Task: estimate the HSE06 ΔSCF on r2SCAN+rVV10 geometries result for a surface O atom (bonded to 2 Al, and to C of the adsorbate; 0.3 Å above the adsorbate-free surface's top heavy atom) beside intact adsorbed hexafluoroacetylacetone (enol) on pristine (0001) facet of α-phase Al2O3 (coverage = 0.73/nm2) (remark: its lab check passed, but had no case like this; at best metastable, as a reacted form is lower; a bond of the surface opens).
Answer: O 1s core-level binding energy (CLBE, from the surface's pre-adsorption vacuum level, aligned to one measured peak) 537.39 eV and O 1s CLS relative to the substrate component 2.16 eV

Task: estimate the PBEsol ΔSCF on r2SCAN+rVV10 geometries result for a surface O atom (bonded to 2 Hf, and to C of the adsorbate; 0.9 Å below the adsorbate-free surface's top heavy atom) beside intact adsorbed butanal on hydroxylated monoclinic HfO2(-111) surface (2.3 terminal OH/nm², 2.3 bridging OH/nm²) (coverage = 0.76/nm2) (remark: its lab check passed, but had no case like this; a bond of the surface opens).
Answer: O 1s core-level binding energy (CLBE, from the surface's pre-adsorption vacuum level, aligned to one measured peak) 536.45 eV and O 1s CLS relative to the substrate component 1.10 eV